We ran PBEsol on NaScS2 (R3m, No. 160) and found that its formation energy from the elements is -1.76 eV/atom. We ran PBEsol+SOC on MgCd2STe2 (P3m1, No. 156) and found that its formation energy from the elements is -0.63 eV/atom. We ran r2SCAN on Sc2HfNbGe2 (P-4m2) and found that its formation energy from the elements is -0.73 eV/atom. When SrClI (P4/nmm, No. 129) is calculated with PET-MAD-S 1.6 (machine-learned potential), the formation energy from the elements is -2.51 eV/atom. When RuCuAl2 (Fm-3m, No. 225) is calculated with PBEsol, the formation energy from the elements is -0.43 eV/atom. When BaCdCO3F2 (P63/m, No. 176) is calculated with r2SCAN+D4, the formation energy from the elements is -2.53 eV/atom. When SnCuGe (F-43m, No. 216) is calculated with MS0, the formation energy from the elements is 0.04 eV/atom. When Rh3Cu (P4/mmm) is calculated with PBEsol, the formation energy from the elements is 0.05 eV/atom. When LaAlCl6 (Fm-3m) is calculated with r2SCAN, the formation energy from the elements is -2.11 eV/atom. When BaSrZr2O6 (P-6m2, No. 187) is calculated with optB86b-vdW (remark: doubtful: it includes the strain energy of another functional's geometry), the formation energy from the elements is -3.48 eV/atom. We ran PBEsol on magnesium polonide (F-43m, No. 216) and found that its formation energy from the elements is -0.56 eV/atom. We ran r2SCAN on Sr2Ca2MgCdAs2Sb2 (Cm, No. 8) and found that its formation energy from the elements is -1.15 eV/atom. When Ba4SrTe5 (R-3m, No. 166) is calculated with PBEsol, the formation energy from the elements is -1.78 eV/atom. We ran BEEF-vdW on Y2CuZnBi2O2 (P-4m2, No. 115) and found that its formation energy from the elements is -1.60 eV/atom. We ran optB86b-vdW on Ti3Si (Pm-3n) and found that its formation energy from the elements is -0.47 eV/atom. We ran r2SCAN on Ag4Ta2AsPO12 (P1, No. 1) and found that its formation energy from the elements is -1.80 eV/atom.